DFT results

| Formula | System | Functional | Result |
|---|---|---|---|
| VCl4 + HI → VCl3I + HCl protolysis transition state in the gas phase | doublet reaction channel | ωB97X-D3(BJ) | V···Cl separation in the bond undergoing cleavage 2.35 Å; Mayer bond order of the breaking V–Cl bond 0.70; H···I separation in the bond undergoing cleavage 1.94 Å; Mayer bond order of the breaking H–I bond 0.41; V-I distance (forming bond) 2.77 Å; Mayer bond order of the developing vanadium–iodine bond 0.73 |
| reactant complex (RC) of the protolysis VCl4(g) + N2H4(g) → V(NH2NH)Cl3(g) + HCl(g) | 2S+1 = 2 | ωB97X-D3(BJ) | length of the V–Cl bond that is cleaved in the reaction 2.17 Å; Mayer bond index of the V-Cl bond that the reaction cleaves 1.07; length of the H–N bond that is cleaved in the reaction 1.02 Å; Mayer bond index of the H-N bond that the reaction cleaves 0.98; r_V–N (bond formed during the reaction) 2.19 Å; MBO(V–N) for the bond formed during the reaction 0.54 |